Simulation summary

LiCaIr₄Ge₄ (P4/mmm) by r²SCAN => shear modulus 49 GPa, Young's modulus 131 GPa
NbVCo (Amm2) by r²SCAN => shear modulus 72 GPa, Young's modulus 192 GPa
K2PtCl6-type rubidium hafnium chloride by r2SCAN+rVV10 => shear modulus 10 GPa, Young's modulus 25 GPa
ZnCoFe₄O₈ (F-43m) by r²SCAN => shear modulus 71 GPa, Young's modulus 187 GPa; vs measured: Co0.5Zn0.5Fe2O4 (alloy, Fd-3m): Young's modulus 164 GPa (polycrystal, sintered, measured density 5.19 g/cm3)
Lu3Ge4 (Cmcm) by r²SCAN => shear modulus 58 GPa, Young's modulus 141 GPa
Sc₆ZnTe₂ (P-62m) by r²SCAN => shear modulus 48 GPa, Young's modulus 119 GPa
Ta₇Mo (Cmmm) by r²SCAN => shear modulus 64 GPa, Young's modulus 174 GPa
PdTl₂As (R3m) by r2SCAN+rVV10 => shear modulus 11 GPa, Young's modulus 31 GPa
Cd₂Pb₂Sb₃ (C2/m) by r2SCAN+rVV10 => shear modulus 20 GPa, Young's modulus 52 GPa
LiIn₅Te₈ (P-42m) by r2SCAN+rVV10 => shear modulus 14 GPa, Young's modulus 35 GPa
V₄As₃ (C2/m) by r²SCAN => shear modulus 80 GPa, Young's modulus 193 GPa
SrZn2O3 (Pmn21) by r²SCAN => shear modulus 39 GPa, Young's modulus 105 GPa